Simulation summary

crystal  case  method  remark  segregation energy from a substitutional site in bulk CoAl (negative if bound) (most stable site) [eV]
Co on the Al site at the coincidence interface between CoAl(110) and Si-terminated 3C-SiC(111)  interface supercell with 8:11 surface cells, twist 12.4°, SiC strain components 3.1% and -3.3%, 1 antisite atom per 0.90 nm²  RPBE  not checked against measurements; an idealized interface, with no sites tried inside the SiC; the host has moments that may be an artifact; the interface was relaxed in a higher electronic state  -0.70